First-principles data

| Crystal | Space group | Case | Method | Remark | Energy per atom referenced to the R3m-ordered phase with 38% unlike pairs [meV per atom] |
|---|---|---|---|---|---|
| GaAlN2 | R3m, no. 160 | R3m order with 12% unlike pairs | DFT (LDA) | doubtful: it includes the strain energy of another functional's geometry | 0.999 |